Wadsley–Roth WNb12O33
functional: r2SCAN
nearest-neighbour W–O distance: 1.77 Å
nearest-neighbour Nb–O distance: 1.78 Å